| crystal | case | method | remark | energy of the heaped or upright form less the flat-lying form [eV] |
|---|---|---|---|---|
| cluster of 4 Pd atoms on Cu(111) | unreacted with the surface | r2SCAN+rVV10 | this method missed its lab check; a larger cell may hold a lower, longer shape | 1.54 |
| Au_4 cluster on the clean wurtzite ZnO(10-10) surface | unreacted with the surface | r2SCAN+rVV10 | this method missed its lab check; a larger cell may hold a lower, longer shape | 0.24 |
| Cu_6 cluster on monolayer WSe2 | unreacted with the surface | DFT-PBEsol | the same calculation in r2SCAN+rVV10 missed its lab check | -0.24 |
| Rh_4 on fully CH3-terminated Si(111) (one CH3 on each top Si atom) | unreacted with the surface | DFT-PBEsol | the same calculation in r2SCAN+rVV10 missed its lab check; rests on an intact structure that is metastable against reacting with the surface; the flat form may be barely stable, or a saddle; the flat form isn't level | -2.60 |
| cluster of 4 W atoms on Pt(111) | unreacted with the surface | RPBE | the same calculation in r2SCAN+rVV10 missed its lab check | 0.63 |
| cluster of 6 In atoms on Ta(110) | unreacted with the surface | RPBE | the same calculation in r2SCAN+rVV10 missed its lab check; a larger cell may hold a lower, longer shape | 0.60 |
| 6-atom Rh cluster on bare β-Si3N4(0001) | unreacted with the surface | HSE06+D3(BJ)//r2SCAN+rVV10 | the same calculation in r2SCAN+rVV10 missed its lab check; a larger cell may hold a lower, longer shape; rests on an intact structure that is metastable against reacting with the surface; the surface is metastable, as it has a lower form | 1.34 |
| a 5-atom Ti cluster on Al(111) | unreacted with the surface | DFT-PBEsol | the same calculation in r2SCAN+rVV10 missed its lab check; a larger cell may hold a lower, longer shape; rests on an intact structure that is metastable against reacting with the surface | 0.58 |
| Al_2 on TiN(111) with the next N plane completely substituted by NH groups | unreacted with the surface | r2SCAN+rVV10 | this method missed its lab check; an idealized termination | 1.45 |
| cluster of 4 Ti atoms on the bare ZrN(100) surface | unreacted with the surface | r2SCAN+rVV10 | this method missed its lab check; its magnetic state differs between methods | 2.58 |
| Mn_6 cluster on an h-BN monolayer | unreacted with the surface | r2SCAN+rVV10 | this method missed its lab check | -2.02 |
| a 3-atom Ti cluster on a free monolayer of MoS2, with one top S in 16 missing | unreacted with the surface | rev-vdW-DF2 | the same calculation in r2SCAN+rVV10 missed its lab check; only one of the forms has an atom in the vacancy; the heaped form may be barely stable, or a saddle; the flat form isn't level | 3.05 |
| Ru_5 cluster on monolayer MoSe2 | unreacted with the surface | DFT-PBEsol | the same calculation in r2SCAN+rVV10 missed its lab check; the flat form isn't level | -1.30 |
| cluster of 4 Au atoms on the bare AlN(10-10) surface | unreacted with the surface | DFT-PBEsol | the same calculation in r2SCAN+rVV10 missed its lab check; a larger cell may hold a lower, longer shape | 0.19 |
| adsorbed Rh5 cluster on the basal plane of monolayer 1T-PtSe2 | unreacted with the surface | r2SCAN+rVV10 | this method missed its lab check; rests on an intact structure that is metastable against reacting with the surface; the flat form isn't level | -0.84 |
| 2-atom Ir cluster on bare β-Mo2N(001) | unreacted with the surface | RPBE | the same calculation in r2SCAN+rVV10 missed its lab check; rests on an intact structure that is metastable against reacting with the surface | 1.19 |
| adsorbed Co6 cluster on the basal plane of monolayer 1T-HfS2 | unreacted with the surface | DFT-PBEsol | the same calculation in r2SCAN+rVV10 missed its lab check; a larger cell may hold a lower, longer shape; rests on an intact structure that is metastable against reacting with the surface; the program warned about an electronic state; the flat form isn't level | 0.12 |
| cluster of 6 Co atoms on Ru(0001) precovered with 0.25 ML of O at hcp sites in a (2×2) pattern | unreacted with the surface | RPBE | the same calculation in r2SCAN+rVV10 missed its lab check; a much lower form may have been missed; a larger cell may hold a lower, longer shape; rests on an intact structure that is metastable against reacting with the surface | -0.04 |
| a 6-atom Cu cluster on bare RuO2(110) | unreacted with the surface | DFT-PBEsol | the same calculation in r2SCAN+rVV10 missed its lab check; the slab's magnetism may be an artefact | 0.01 |
| Ir_5 cluster on the clean W-terminated WC(0001) surface | unreacted with the surface | DFT-PBEsol | the same calculation in r2SCAN+rVV10 missed its lab check; a larger cell may hold a lower, longer shape | 2.74 |
| a 4-atom Cu cluster on bare α-Al2O3(0001) | unreacted with the surface | HSE06+D3(BJ)//r2SCAN+rVV10 | the same calculation in r2SCAN+rVV10 missed its lab check; the flat form isn't level | 0.47 |
| cluster of 6 Ta atoms on the bare GaN(10-10) surface | unreacted with the surface | DFT-PBEsol | the same calculation in r2SCAN+rVV10 missed its lab check; a larger cell may hold a lower, longer shape; rests on an intact structure that is metastable against reacting with the surface; the flat form isn't level | 0.54 |
| supported Mg_4 cluster on a graphene sheet | unreacted with the surface | DFT-PBEsol | the same calculation in r2SCAN+rVV10 missed its lab check; a larger cell may hold a lower, longer shape | -0.36 |
| Rh_n cluster (n = 4) on silylated α-cristobalite SiO2(101) (OSiMe3 coverage 2.4 nm⁻², OH coverage 2.4 nm⁻²) | unreacted with the surface | DFT-PBEsol | the same calculation in r2SCAN+rVV10 missed its lab check; may include a change of the surface itself; an atom lies within the surface; rests on an intact structure that is metastable against reacting with the surface; the flat form isn't level | -0.86 |
| a 5-atom W cluster on bare MgO(100) | unreacted with the surface | rev-vdW-DF2 | the same calculation in r2SCAN+rVV10 missed its lab check; the flat form isn't level | -2.32 |
| a 6-atom Cu cluster on bare monoclinic ZrO2(-111) | unreacted with the surface | DFT-PBEsol | the same calculation in r2SCAN+rVV10 missed its lab check | 0.48 |
| 4-atom palladium nucleus on clean θ-TaN(0001) (Ta-terminated) | unreacted with the surface | DFT-PBEsol | the same calculation in r2SCAN+rVV10 missed its lab check; a larger cell may hold a lower, longer shape | 2.67 |
| a 6-atom Fe cluster on bare monoclinic HfO2(-111) | unreacted with the surface | DFT-PBEsol | the same calculation in r2SCAN+rVV10 missed its lab check; the flat form isn't level | -0.85 |
| cluster of 6 Ta atoms on the bare TaC(100) surface | unreacted with the surface | r2SCAN+rVV10 | this method missed its lab check; a larger cell may hold a lower, longer shape; the program warned about an electronic state | 1.25 |
| cluster of 4 Ag atoms on the bare TiC(100) surface | unreacted with the surface | r2SCAN+rVV10 | this method missed its lab check | -0.06 |
| Ru_4/α-MoO3(010) (clean surface) | unreacted with the surface | DFT-PBEsol | the same calculation in r2SCAN+rVV10 missed its lab check; an atom lies within the surface | 1.34 |
| cluster of 6 Ti atoms on Ir(111) | unreacted with the surface | RPBE | the same calculation in r2SCAN+rVV10 missed its lab check; a larger cell may hold a lower, longer shape | 1.94 |